DFT results

Calculations on a neutral vacancy on the C sublattice (site 1 of 6) in VSiC₂ in P3m1 (48-atom host supercell) with DFT (r2SCAN) yield a mean outward shift of the defect site's first shell of neighbours of -0.173 Å and a largest shift of a host atom of 0.195 Å. Calculations on a neutral Nb-on-Rh antisite in Nb₂RhCo₂ in P4/mbm (30-atom host supercell) with DFT (r2SCAN) yield a mean outward shift of the defect site's first shell of neighbours of 0.014 Å and a largest shift of a host atom of 0.296 Å.